DFT results

With r2SCAN, we obtain for Ir8Pt8BeSi7 in F-43m a modulus of rigidity of 89 GPa and an E of 240 GPa. With r2SCAN, we obtain for CaTa2O6 in Pbcn a density of 7.28 g/cc, a decomposition energy (negative if stable) of 22 meV/atom and an atomization energy per atom of 7.16 eV atom⁻¹. Calculations on Mg3Te2Se in Imm2 with r2SCAN+rVV10 yield a density of 3.66 g/cc, a decomposition energy (negative if stable) of 19 meV/atom and an atomization energy per atom of 3.35 eV atom⁻¹. With an index that was given by hand, we obtain for Na2YScS4 in R-3m (gap: HSE06, wavelength: 193, period: 100, width: 30, height: 150) (remark: with an index that was given by hand) a wire-grid ER (193 nm) of 62.4 dB, a transmittance of the wire-grid polarizer at 193 nm of 28 %, a film n at 193 nm of 2.22 and an extinction coefficient k of the film at 193 nm of 1.17.